Simulation summary

formula & space group & case & lab value & method & remark & theoretical VBM–CBM gap [eV] \\
\hline
cinnabar-type HgSe & - & - & HgSe (F-43m): band gap = 0.0 eV (zero-gap material) & GW (G0W0@HSE06) & - & 1.74 \\
BiPd4InSb2 & Cc, monoclinic & - & - & HISS & - & 0.00 \\
Hg2Mg2SeTe3 & R3m, rhombohedral & - & - & HSE06 & - & 0.41 \\
ScInAl2N4 & P3m1 & -1% uniaxial strain along [0001] & - & PBE0 & - & 3.64 \\
CuAgRh4 & Amm2, orthorhombic & - & - & HSE06 & - & 0.00 \\
MoSr3O6 & P21/c, monoclinic & at p = 4 GPa & - & r2SCAN & - & 2.73 \\
ZnAuAs & P-43m, cubic & - & - & HSE06 & - & 0.00 \\
Yb3NaK2S6 & C2/m, monoclinic & - & - & HSE06 & doubtful: a missing or small moment may come from starting with too little spin, or none & 0.00 \\
Pb6SSeTe4 & Cm & -2% biaxial strain in the (100) plane & - & r2SCAN & - & 0.80 \\
ZnHgSeTe & C2, monoclinic & P1 ordering, 67% unlike pairs & - & HSE06 & - & 0.88 \\
AgHF2 & P63/mmc, hexagonal & under biaxial strain of +1.6% in the (0001) plane & - & HSE06 & - & 3.73 \\
SO2 & Aea2, orthorhombic & at p = 3 GPa & - & HSE12s & - & 4.10 \\
AgRbF6 & R-3, rhombohedral & - & - & HSE06 & doubtful: two programs disagree under PBEsol & 3.77 \\
TiZrS4 & P2/m, monoclinic & biaxially strained by +3% in the (100) plane, cell otherwise fixed & - & HSE06+D3 & - & 1.32 \\
InCuAuNi & P4222, tetragonal & - & - & PBEsol & - & 0.00 \\
C7H10Se5 & P1, triclinic & - & - & HSE06 & - & 2.36 \\
AlB4NP4 & R3m, rhombohedral & - & - & r2SCAN & - & 0.00 \\
Pd3Y2Zn & P4/mmm, tetragonal & biaxially strained by +2% in the (001) plane, cell otherwise fixed & - & LAK & - & 0.00 \\
W2SSe2Te & P3m1 & +1.6% biaxial strain in the (0001) plane & - & evGW0@r²SCAN & - & 0.86 \\
C6Cl8O4 & P-1 & at 3 GPa & - & HSE06+D3 & - & 3.43 \\
CsNaLiSb & P21/m & - & - & HSE06 & - & 1.36 \\
RhFeMnGe & F-43m, cubic & under biaxial strain of -0.8% in the (111) plane & - & HISS & - & 0.00 \\
Sc2MgO & R-3m, rhombohedral & - & - & HSE06 & - & 0.00 \\
Al4SrBaO8 & P-31m, trigonal & - & - & r2SCAN & - & 5.22 \\